initially adsorbate-free monoclinic ZrO2(001) (restructured, HCl uptake of 5.6 molecules nm⁻²), 1.07 nm² cell
functional: r²SCAN+rVV10
remark: a rebuilt layer, which a real surface needn't reach; from a provisional projection
average O-Zr back-bond ICOHP before surface modification (bonds that stay intact, surface O that receives 1 added H): -6.64 eV
back-bond strength as mean ICOHP after modification, intact O–Zr bonds of surface O bonded to 1 added H: -4.56 eV